C1 N3 Nb3 W1 [No. 156]
functional: hybrid DFT (HSE06)
remark: doubtful: it includes the strain energy of another functional's geometry
E_form: -0.96 eV atom⁻¹

Ag3 La5 [No. 123]
functional: hybrid DFT (HSE06)
remark: doubtful: it includes the strain energy of another functional's geometry
E_form: -0.18 eV atom⁻¹